formula, symmetry, system, expt., functional, calculated band gap [eV]
monoclinic ordered Rb0.2Cs0.4K0.4F, No. 12, -, -, r2SCAN0, 8.8
rhombohedral In4CdP4Se, No. 160, -, -, M06-2X, 3.6
orthorhombic Cu2SiS2Te, No. 44, at 12 GPa, -, r²SCAN, 0.9
tetragonal ordered BeS0.5Se0.5, No. 122, at 5 GPa, -, HSE06, 3.6
rhombohedral InY3S6, No. 146, -, -, DD-PBE0, 3.0
trigonal NbHf2Se2Te4, No. 156, -, -, HSE06, 0.0
monoclinic ordered In0.8Al0.2Sb0.6P0.4, No. 8, +0.5% biaxial strain in the (001) plane, -, HSE06, 0.7
tetragonal CdF2 (cadmium difluoride), No. 136, -, CdF2 (Fm-3m): band gap 8.0 eV (approximate), PBEsol, 2.8
trigonal GaIn2Sc3N6, No. 156, +2.25% shear strain between [1-100] and [0001], -, GW (G0W0@HSE06), 2.5
monoclinic Cu3AuO2, No. 3, -, -, N12, 0.6
rhombohedral SnPb3STe3, No. 160, -, -, PBEsol, 0.2
HfMoSn2S8, C2/m, at 1 GPa, -, HSE06, 0.0